First-principles data

crystal; system; method; remark; +1/0 trap level above the silicon valence band edge [eV]
B-for-Si substitution near the SiO2/Si(001) interface; distance from interface 1 into the Si: 0.6 Å; HISS; "one site in one model; one charge is only metastable; the same calculation in HSE06 missed its lab check"; -0.37